Simulation summary

Task: estimate the Boltzmann equation in PET-MAD, on a structure that the potential relaxed and DFT didn't result for BaCu6O4 (space group P2/c) (temperature: 300).
Answer: mean lattice thermal conductivity κL at 300 K (BTE, machine learning potential) 1.05 W/(m K), largest principal value of the lattice thermal conductivity tensor at 300 K (machine learning interatomic potential, phonon BTE) 1.19 W/(m K), Boltzmann-transport lattice thermal conductivity κl along the poorest-conducting direction at 300 K from a machine-learned force field 0.95 W/(m K), highest-to-lowest directional ratio of lattice thermal conductivity κl at 300 K obtained by solving the BTE with a machine learning potential (MLP) 1.26, orientation-averaged phonon thermal conductivity at 300 K excluding phonon-isotope scattering (BTE with MLIP force constants) 1.05 W/(m K) and average phonon linewidth as a percentage of frequency at 300 K from a BTE calculation with a machine learning potential (MLP) 3.06 %

Q: What does r2SCAN meta-GGA give for TlBa6Zr6SbO21 (space group R-3)?
A: The V/N is 14.6 A^3/atom.

Q: What does r2SCAN meta-GGA give for rhombohedral V2ZrCrO6 (space group R3, rhombohedral)?
A: The bulk modulus K is 203 GPa.

Q: What does r2SCAN meta-GGA give for Hf2Mn3Co (space group P4332)?
A: The maximum local magnetic moment is 3.11 Bohr magnetons, the saturation magnetic polarisation Js is 1.03 T, the magnitude of the spin polarization at the Fermi level is 20 % and the E(lowest non-FM order) − E(FM) is 10 meV per magnetic atom.

Q: What does HSE06 hybrid DFT give for tetragonal MnNd2BaSeS4 (space group I4/mcm, tetragonal) (remark: 4f levels left out)?
A: The computed band gap Eg is 1.83 eV.

Task: estimate the phonons at Γ and the response to a field (r2SCAN) result for tetragonal SnBaGeSbAs (space group P42, tetragonal) (temperature: 300, bands: hse06, carriers: electrons, doping: 19).
Answer: static permittivity entered in the AMSET transport calculation 23.7 and polar phonon effective energy ħω_eff 12 meV

Q: What does HSE06+D3 give for MgSbSe2Cl (space group P21/m)?
A: The low-frequency dielectric constant is 12.3.

Q: What does HSE06 hybrid DFT give for triclinic Nb3Mg2La3O14 (space group P1, triclinic)?
A: The computed band gap Eg is 4.66 eV.

Task: estimate the r2SCAN+rVV10 result for trigonal ordered W0.5Mo0.5S2 (space group P-3m1, trigonal).
Answer: E_f -0.95 eV atom⁻¹

Q: What does perturbation theory (r2SCAN) give for cubic IrBiS (space group P213, cubic) (temperature: 600, bands: hse06, carriers: holes, doping: 19)?
A: The clamped-ion permittivity ε∞ used for AMSET transport calculations is 19.2.

Q: What does r2SCAN meta-GGA give for the (100) surface of Hf2O3 (space group P-4m2)?
A: The vacuum work function is 3.09 eV.

Q: What does r2SCAN meta-GGA give for B2 CuPd?
A: The photon-energy span of the hyperbolic band is 0.00 eV, the C* is 3, the color coordinate L* is 82, the a* is 1, the colour coordinate b* is 3 and the smallest principal plasma frequency ħω_p is 6.04 eV.

Q: What does r2SCAN meta-GGA give for monoclinic VLa2LiO6 (space group C2, monoclinic)?
A: The computed band gap Eg is 3.62 eV.

Task: estimate the r2SCAN+U result for 2H-CuScO2 (space group P63/mmc) (temperature: 300).
Answer: orientation-averaged κph at 300 K with all elements monoisotopic (Boltzmann transport, r2SCAN with a Hubbard U correction) 27.45 W/(m K), Γ_4ph/Γ_total of heat-carrying phonons at 300 K (r2SCAN+U, BTE) 12.7 % and mean free path at which the normalized cumulative κph reaches 0.5 at 300 K in r²SCAN+U BTE calculations 86.9 nm

Task: estimate the r2SCAN meta-GGA result for orthorhombic ZrHfMgN3 (space group Imm2, orthorhombic).
Answer: smallest principal plasma frequency ħω_p 4.27 eV, median-to-maximum ratio of the plasma frequencies along the three principal axes 0.87, solar absorptance of a flat surface 47 %, luminous transmittance in daylight (10 nm film) 74 %, LSPR quality factor −ε′/ε″ (λ = 633 nm) 0.00 and reflectance at 633 nm 37 %

Task: estimate the r2SCAN meta-GGA result for tetragonal NbMg2LaN4 (space group I-42m, tetragonal).
Answer: crystal density 5.01 g/cm³, E_hull (compound itself excluded from the hull) 35 meV/atom and E_coh 5.40 eV atom⁻¹

Q: What does HSE06 hybrid DFT give for hexagonal ordered Ge0.125Si0.875C (space group P63mc, hexagonal)?
A: The bandgap calculated with spin–orbit coupling (SOC) is 3.06 eV, the crystal density is 3.62 g/cm³ and the E_hull (compound itself excluded from the hull) is 53 meV/atom.

Task: estimate the r2SCAN meta-GGA result for tetragonal Be2LiBO4 (space group I-4, tetragonal).
Answer: crystal density 3.00 g/cm³, E_hull (compound itself excluded from the hull) 90 meV/atom and E_coh 6.02 eV atom⁻¹

Task: estimate the r2SCAN+U result for rhombohedral FeAlB2O6 (space group R-3, rhombohedral) (temperature: 300, grain: 20).
Answer: Γ_4ph/Γ_total of heat-carrying phonons at 300 K (r2SCAN+U, BTE) 3.0 % and mean free path at which the normalized cumulative κph reaches 0.5 at 300 K in r²SCAN+U BTE calculations 46.1 nm

Q: What does r2SCAN meta-GGA give for hexagonal RuWB4 (space group P-6m2, hexagonal)?
A: The rms group velocity of electrons at the Fermi energy is 5.32 10⁵ m/s, the a-axis plasma frequency is 3.68 eV, the ωp (E ∥ b) is 3.68 eV and the plasma frequency ωp along c is 7.14 eV.

Task: estimate the DD-r2SCANH with spin-orbit coupling result for orthorhombic SbTeBr (space group Pnma, orthorhombic).
Answer: DD-r²SCANH Eg(min. direct) − Eg(fundamental) 0.10 eV

Q: What does r2SCAN+rVV10 give for triclinic W2OsTe4 (space group P1, triclinic)?
A: The r2SCAN-BTE κl ∥ a at 300 K is 5.66 W/(m K), the r2SCAN lattice thermal conductivity κL in the b direction at 300 K from the phonon Boltzmann equation is 5.49 W/(m K), the κph ∥ c (300 K, BTE, r2SCAN) is 5.63 W/(m K), the Λ50 at 300 K (phonon BTE, r2SCAN) is 124.8 nm, the directionally averaged lattice thermal conductivity κl at 300 K for a monoisotopic composition (Peierls–Boltzmann equation, r2SCAN) is 5.63 W/(m K) and the four-phonon contribution to the total scattering rate of heat-carrying phonons at 300 K (BTE, r2SCAN) is 1.6 %.

Task: estimate the r2SCAN meta-GGA result for the (10-10) surface of CuAlO2 (space group P63/mmc).
Answer: E_vac − E_VBM 4.69 eV

Q: What does perturbation theory (r2SCAN) give for chalcopyrite ZnSiSb2 (temperature: 600, bands: hse06, carriers: electrons, doping: 19)?
A: The clamped-ion permittivity ε∞ used for AMSET transport calculations is 14.4.

Task: estimate the HSE06 hybrid DFT result for tetragonal Zr4Hf3GeO16 (space group P-42m, tetragonal) (wavelength: 506).
Answer: index of refraction at λ = 506 nm (HSE06) 2.11 and HSE06 birefringence at 506 nm 0.061

Q: What does r2SCAN meta-GGA give for trigonal In2Pt2As (space group P3m1, trigonal)?
A: The G is 14 GPa and the E is 41 GPa.

Q: What does r2SCAN+rVV10, for the best-conducting or the mean polarisation give for rhombohedral SnAuPtMg2Sb (space group R3m, rhombohedral)?
A: The energy of the lowest-lying plasmon mode for the most conducting or the mean polarization is 2.17 eV.

Q: What does r2SCAN meta-GGA give for rhombohedral Ra3AcB3O9 (space group R-3, rhombohedral)?
A: The net magnetization is 0.00 μB per atom.

Q: What does HSE06 hybrid DFT give for orthorhombic lithium telluride (space group Pnma, orthorhombic)?
A: The net magnetization is 0.00 μB per atom.

Q: What does r2SCAN+rVV10 give for KPo4Te3 (space group R-3m)?
A: The E_f is -0.17 eV atom⁻¹.

Q: What does r2SCAN meta-GGA give for Gd5Y3O12 (space group I212121) (remark: without scattering by spins)?
A: The r2SCAN-BTE κl ∥ a at 300 K is 9.87 W/(m K), the r2SCAN lattice thermal conductivity κL in the b direction at 300 K from the phonon Boltzmann equation is 9.88 W/(m K), the κph ∥ c (300 K, BTE, r2SCAN) is 9.54 W/(m K), the directionally averaged lattice thermal conductivity κl at 300 K for a monoisotopic composition (Peierls–Boltzmann equation, r2SCAN) is 9.82 W/(m K) and the r2SCAN Boltzmann-transport lattice thermal conductivity κl along the best-conducting direction at 300 K is 9.88 W/(m K).

Task: estimate the r2SCAN with the coupling to phonons result for hexagonal Al4VTiB12 (space group P6mm, hexagonal).
Answer: electronic heat capacity coefficient γel (r2SCAN functional) 15.22 mJ/(mol K²)